How well do first-principles methods describe Fe4Ta4Si7 (I4/mmm)?

Lattice constant c. Measurements give 4.976 Å (Co4Zr4Ge7 type). Calculations give 5.003 Å with DFT-PBE.

Lattice constant a. Measurements give 12.591 Å (Co4Zr4Ge7 type). Calculations give 12.54 Å with DFT-PBE.